- reaction AlCpCl2* → AlCl2* + (Cp)* on Al/Co-terminated CoAl(110): harmonic transition-state theory on RPBE//rev-vdW-DF2 (remark: may include the slab's own magnetism) log₁₀ of the forward rate constant k_f (s⁻¹) at 200 °C 9.2, log₁₀ of the forward rate constant k_f (s⁻¹) at 300 °C 10.0, log₁₀ of the forward rate constant k_f (s⁻¹) at 400 °C 10.6, log10 of the site-normalized backward rate constant in s⁻¹ at unit coverages, 300 °C 10.4, base-10 logarithm of the reactive sticking coefficient at 300 °C 0.0
- electron-impact dissociative attachment of TiHCl gas forming TiCl and H⁻: B2GP-PLYP-D3(BJ)//ωB97X-D3(BJ) (remark: not checked against measurements) reaction threshold energy from thermochemistry at 0 K 2.24 eV
- adsorbed-state conversion of Ti(NH2)Br4 into Ti(HBr)(NH)Br3 on (100)-oriented TiN with nitrogen/titanium surface termination: optB88-vdW//rev-vdW-DF2 (remark: this method puts whole depositions too far uphill) reaction energy at infinite separation of the adsorbed species 1.23 eV
- bare amorphous InGaZnO4, C atom (bonded to 3 H and N; one of 6 alike) of intact adsorbed HfCp(NMe2)3, coverage 0.86 per nm²: r2SCAN on r2SCAN+rVV10 geometries (remark: one small patch, and a learned potential made the glass) C Bader charge (ground state) 0.33 e, C Bader charge (core-hole state, incl. hole charge) -0.80 e, core-hole-induced increase in the adsorbate's Bader electron count (overestimates CT) 0.15, range of initial-state C 1s core-level shifts among like atoms (max − min) 0.79 eV
- gaseous GaBr3(CO), name: tribromo(carbonyl)gallium: ωB97M-V//ωB97X-D3(BJ) proportion of C 2p character in the extra electron's orbital in the optimised anion structure 45 %, proportion of O 2p character in the extra electron's orbital in the optimised anion structure 23 %, proportion of Br 4p character in the extra electron's orbital in the optimised anion structure 15 %, proportion of Ga 4s character in the extra electron's orbital in the optimised anion structure 6 %, proportion of the additional electron's orbital in the relaxed negative ion not described by the free atoms' occupied shells 6 %, r.m.s. radius of the attached electron's orbital in the geometry-optimised anion 2.0 Å
- beta-Si3N4, Zr_Si center, neutral, 1e20 defects/cm³: r2SCAN + T-matrix and Boltzmann transport (remark: this method missed its lab check; this method makes the pure crystal's conductivity far too high) ⟨τ_ph-def⁻¹⟩ at 2 THz (IFC perturbation only) 1.4 ns⁻¹, ⟨τ_ph-def⁻¹⟩ at 3 THz (IFC perturbation only) 17 ns⁻¹, ⟨τ_ph-def⁻¹⟩ at 4 THz (IFC perturbation only) 37 ns⁻¹, ⟨τ_ph-def⁻¹⟩ at 6 THz (IFC perturbation only) 180 ns⁻¹, ⟨τ_ph-def⁻¹⟩ at 8 THz (IFC perturbation only) 150 ns⁻¹, ⟨τ_ph-def⁻¹⟩ at 12 THz (IFC perturbation only) 100 ns⁻¹
- freestanding Hf0.5Zr0.5O2 membrane with (111) faces and 5 cation layers, derived from the polar oIII polymorph (Pca2_1), polar axis c, Hf and Zr in alternate planes, with 1 H2O taken up on each face per 45 Å² cell: r2SCAN+rVV10 (remark: this method missed its lab check; includes the effect of the field from its faces' net charge) adsorption energy per H2O relative to the bare film (negative if favorable) -1.721 eV
- reaction Ru(dmpd)2(g) + 28 O3(g) → Ru(s) + 14 CO2(g) + 11 H2(g) + 28 O2(g), dmpd: 2,4-dimethylpentadienyl: r2SCAN+rVV10//rev-vdW-DF2 (remark: this method missed its lab check, putting depositions too far uphill) reaction energy (electronic) -103.17 eV, reaction free energy ΔG(T = 200 °C, p_i = 1 bar for each gas) -120.18 eV, reaction free energy ΔG(T = 300 °C, p_i = 1 bar for each gas) -123.42 eV, reaction free energy ΔG(T = 400 °C, p_i = 1 bar for each gas) -126.63 eV
- orthorhombic YCd3 [#63], r2SCAN structure, axes c < a < b: r2SCAN + SOC + Boltzmann transport with a constant relaxation time (remark: the same calculation in r2SCAN missed its lab check on Hall coefficients for a constant mean free path; the mean Hall coefficient's sign depends on the scattering that is assumed) normal Hall coefficient at 295 K (low field along a, negative for n-type conduction) -1.49 ×10⁻¹⁰ m³/C, ordinary R_H at 295 K (H ∥ b, low-field limit, negative if electron-like) -1.35 ×10⁻¹⁰ m³/C, ordinary weak-field Hall coefficient at 295 K with the field along the c axis (negative for electron-like carriers) 0.263 ×10⁻¹⁰ m³/C, orientationally averaged weak-field ordinary Hall coefficient at 295 K -0.859 ×10⁻¹⁰ m³/C
- α-cristobalite SiO2(101) surface with 4.9 single silanols/nm², etch step (*O)2SiF2 + FNO(g) → (*O)SiF3 + *ONO (FNO breaking the Si-O back bond; once the site has reacted with 1 HF), 1.63 nm² cell: transition-state theory on HSE06-D3(BJ)//r2SCAN+rVV10 (remark: r2SCAN+rVV10 missed its lab check on barriers; a lower path may exist) base-10 logarithm of the reaction rate in s⁻¹ per unoccupied site, starting from the gaseous reactant at 1 Torr and 25 °C -5.0, base-10 logarithm of the reaction rate in s⁻¹ per unoccupied site, starting from the gaseous reactant at 1 Torr and 250 °C -2.3, base-10 logarithm of the reaction rate in s⁻¹ per unoccupied site, starting from the gaseous reactant at 1 Torr and 600 °C -0.7, log10 k (k in s⁻¹, reaction from the adsorbed state, 25 °C) -0.6, log10 k (k in s⁻¹, reaction from the adsorbed state, 250 °C) 4.6, log10 k (k in s⁻¹, reaction from the adsorbed state, 600 °C) 7.3
- Cl_O in amorphous In-Ga-Zn-O (In:Ga:Zn = 2:1:2), charge -1, as a chloride ion, with two electrons trapped near it, with Cl bonded to Zn at 2.35 Å, Ga at 2.45 Å, Zn at 2.53 Å, In at 2.82 Å: r2SCAN (remark: a learned potential made the glass; in a larger cell the conduction band may take its electrons) highest harmonic vibrational frequency of the defect atoms (host fixed) 238 cm^-1, Bader charge q_Bader of that Cl -0.67 e
- cubic Pt [#225], substitutional Ag on the Pt site at the maximum of the generalized stacking fault energy (GSFE) curve for 1/6[11-2] slip on the (111) plane: r2SCAN (remark: not checked against measurements) ΔE_seg (site adjacent to the fault plane, nearest position, negative = segregation favored) -0.063 eV, Δγ per 1% of sites (dilute random solution estimate) -4.6 mJ/m²
- a free-standing (001) film of 6 cation layers cut from polar orthorhombic (Pca21) HfO2, polar axis c, with 2 NH3 taken up on each face per 26 Å² cell, faces named by its polarization as cut: LDA on r2SCAN+rVV10 geometries (remark: not checked against measurements; the film left that phase as it relaxed, and what it became depends on the search) surface excess energy per unit area relative to the parent crystal and gaseous NH3 at 0 K, averaged over both sides -0.006 J/m², relative energy (references: bulk monoclinic P21/c and free NH3, 0 K) 47.0 meV per cation
- Al [Fm-3m], Be on Al's site at the coherent twin boundary on (111), relative to its site in the bulk: PBEsol on rescaled r2SCAN geometries (VASP) (remark: not checked against measurements) segregation energy in a hexagonally stacked layer 0.0 Å from the fault centre 0.038 eV, site energy ΔE in a cubic (ABC) stacking environment, 2.3 Å from the central plane of the planar defect 0.016 eV, site energy ΔE in a cubic (ABC) stacking environment, 4.6 Å from the central plane of the planar defect -0.011 eV
- Si dangling bond (backed by three O) with added SH near the interface of SiO2 on Si(001), 3.1 Å into the amorphous SiO2 from interface 1: HISS (remark: one site in one model; shallow levels aren't counted; a lower structure may be missing) single stable charge state over the full range of E_F in the Si gap 0.00 e
- cubic diamond (C), O_i center, charge 0, C2 symmetry, local vibrational mode: the highest of 2 found about its light atoms, an asymmetric C-O-C stretch: HSE06 at r2SCAN's lattice harmonic wavenumber 1974 cm^-1
- GaN, (V_Ga + V_N) complex, charge +1, spin 1/2, about C1 symmetry, nucleus: Ga with 4 N at 1.93 to 1.95 Å, 1.93 Å from the atom with the most spin: HSE06 nuclear quadrupole coupling constant (NQCC) of gallium-69 8.18 MHz, quadrupolar asymmetry parameter η_Q 0.24, net spin within the atom's Voronoi cell -0.001 electrons, integrated s spin density inside the atomic PAW sphere -0.006 electrons, p-orbital spin population in the atom's PAW sphere -0.010 electrons, N_d↑ − N_d↓ in the atom's PAW sphere 0.011 electrons
- TaSi2 [P6222], Ag migration by the vacancy mechanism, on Ta's site, paired with a vacancy of Ta: r2SCAN net atomic charge of Ag from Bader analysis, lowest-energy state -0.14 e, Ag magnetic moment in the lowest-energy configuration 0.0 Bohr magnetons, relaxation volume in the lowest-energy state -1.0 Å3, d_min(Ag-Si) in the lowest-energy configuration 2.60 Å, d_min(Ag-Ta) in the lowest-energy configuration 3.23 Å
- decomposition Al(C2H5)F* → Al(C2H5)* + F* over Al-terminated γ-TiAl(110): rev-vdW-DF2 length of the breaking Al-F bond in the transition state 3.68 Å, abs(ν_imag) at the TS, rigid slab 45 cm^-1, E_ZPE(TS) − E_ZPE(IS) -0.01 eV
- gas-phase dissociation GaH(NMe2)2⁺ → Ga(NMe2)2 + H⁺: ωB97M-V//ωB97X-D3(BJ) (remark: not checked against measurements) energy of dissociation at 0 K 9.48 eV
- orthorhombic NbRh [#51], (101) top surface, current in that plane and perpendicular to [010], single crystal with fully diffuse surfaces: PBEsol + a Boltzmann size-effect model (remark: not checked against measurements; its bulk resistivity comes from a calculation that missed its lab check; the lattice has imaginary phonons at 295 K in one or more functionals) 295 K resistivity of a 5 nm-thick film 60.1 μΩ-cm, 295 K resistivity of a 10 nm-thick film 53.0 μΩ-cm, 295 K resistivity of a 20 nm-thick film 49.5 μΩ-cm
- reaction Mo(PhMe)2* → Mo(PhMe)* + PhMe* on Mo(110): rev-vdW-DF2 (remark: this method missed its lab check; the path may rise further; only an estimate, as no saddle converged) intrinsic activation energy of the surface step, from the adsorbed reactant 1.12 eV, energy of the activated complex relative to the reactant in the gas phase -0.93 eV
- amorphous WO3 slab with a surface OH density of 4.1 per nm², modeling the native oxide on tungsten, inhibitor layer of acetic acid (bound by AcOH + OH* → C2H3O2* + H2O), 1.46 nm² cell: r2SCAN+rVV10 (remark: this method missed its lab check on layers' densities and losses; another form might fill its gaps; one patch of a glass that a learned potential made) reaction energy per added molecule from 2.7 to 3.4 per nm² 0.26 eV, reaction energy per added molecule from 3.4 to 4.1 per nm² 0.41 eV
- hexagonal SiC [#186], 4H polytype, in uniaxial strain normal to (10-10), lateral lattice held: RPBE Cauchy stress at 1.2% tensile strain 5.56 GPa, Cauchy stress at 3% tensile strain 13.4 GPa, Cauchy stress at 6% tensile strain 24.9 GPa, Cauchy stress at 9% tensile strain 34.3 GPa, Cauchy stress at 12% tensile strain 41.6 GPa, Cauchy stress at 15% tensile strain 45.9 GPa
- reaction AlH3(N(CH3)3)* → AlH2(N(CH3)3)* + H* on Al/Ni-terminated NiAl(110) precovered with 6.4 Cl per nm², 0.94 nm² cell: harmonic transition-state theory on RPBE//rev-vdW-DF2 (remark: the layer rearranges into a higher form than its reference, and a lower one may exist; the search may have missed a lower arrangement of the layer; may be too fast, as any rise to the separated fragments isn't counted) log₁₀ of the forward rate constant k_f (s⁻¹) at 200 °C 10.7, log₁₀ of the forward rate constant k_f (s⁻¹) at 300 °C 11.2, log₁₀ of the forward rate constant k_f (s⁻¹) at 400 °C 11.5, base-10 logarithm of the reaction probability per incident gas molecule at 300 °C, if not blocked by the layer 0.0
- clean NiSi(010) surface (indexed in Pnma with b as the shortest axis), O atom (bonded to C, and to Si of the surface) of intact adsorbed CO2, coverage 0.89 per nm²: PBEsol ΔSCF on r2SCAN+rVV10 geometries (remark: its lab check passed, but had no case like this; the thin slab distorts; the surface is metastable, as it has a lower form) binding energy of the O 1s photoemission line (zero at the Fermi level, calibrated using one measured line) 531.48 eV
- rock-salt TaC [Fm-3m], r2SCAN structure: r2SCAN + SOC G/A (ballistic) across (001) 0.938 ×10¹⁵ S/m², G/A (ballistic) across (110) 1.07 ×10¹⁵ S/m², G/A (ballistic) across (111) 1.14 ×10¹⁵ S/m²
- hexagonal Ti [#194], Mo diffusing by the vacancy mechanism, on Ti's site, paired with a vacancy of Ti: RPBE on r2SCAN geometries (remark: the same calculation in r2SCAN missed its lab check on differences between solutes; a lower path may be missing) activation energy of diffusion with equilibrium vacancies 2.35 eV, E_a for diffusion at constant c_v 0.26 eV
- gaseous ZrCl3(OSiH3)⁺, doublet, cation of: trichloro(siloxo)zirconium: ωB97X-D3(BJ) ∠(Cl–Zr–O)_max 115 °
- O segregated at the Σ5 (310)[001] symmetric tilt grain boundary in fcc Ir, one solute atom per 0.94 nm²: r2SCAN (remark: only its sign was checked against measurements) change in Griffith work of interfacial separation per solute atom (Rice-Wang, negative if embrittling), solute at the energetically preferred site on either fracture surface -2.90 eV, ΔW_sep (solute at its lowest-energy fracture-surface site) -0.50 J/m²
- Y-doped m-HfO2 (space group P21/c), 6.25 cat.% Y, with 1.56% compensating and 3.12% uncompensated vacancies on the O sites, stress-free, one quasi-random Hf30Y2O61 cell: r2SCAN+rVV10 average QTAIM atomic charge of Y 2.22 e, average QTAIM atomic charge of Hf 2.63 e, average QTAIM atomic charge of O -1.37 e
- CoCl_ad on the mixed Co–Si termination of CoSi(100) already covered by Si adatoms at an areal density of 15.4 nm⁻², 1.56 nm² cell: RPBE//rev-vdW-DF2 (remark: the same calculation in rev-vdW-DF2 missed its lab check on clean surfaces; the surface itself rearranges; the layer rearranges into a higher form than its reference, and a lower one may exist; an adsorbed state may be short-lived; the layer is metastable) formation energy relative to Co(s), HCl(g) and H2(g) -0.89 eV